Calculated properties

GW (G₀W₀@r²SCAN) run on Mg2LiAlTe4 (I-42m) finished: calculated lowest direct bandgap = 3.867 eV
LDA+U run on Ti2Ba3O7 (Imm2, no. 44), -1% biaxial strain in the (010) plane finished: CBM effective mass = 0.74 mₑ
SCAN run on CdRb2GeTe4 (I-42m, no. 121) finished: CBM effective mass = 0.39 mₑ
PET-MAD-S 1.6 (machine-learned potential) run on PbAgSr (P-62m, no. 189) (remark: doubtful: it relaxed to a cell whose proportions differ from the given one's by over 8%) finished: cell volume per atom = 28.7 A^3/atom
r²SCAN+D3(BJ) run on Nb2WS4Se2 (P-6m2, no. 187) finished: cell volume per atom = 20.2 A^3/atom
DFT-r2SCAN run on BiZrMg (P4/nmm, no. 129) finished: ΔEf = -0.44 eV atom⁻¹
DFT-PBEsol run on Nb2Ge (I4/mmm, no. 139) finished: min. optical phonon freq. at Γ (imag. as negative) = 183.0 cm⁻¹
DFT-PBEsol run on CoRu (P-3m1), on the lattice of CoFe (remark: doubtful) finished: net magnetization = 0.59 μ_B/atom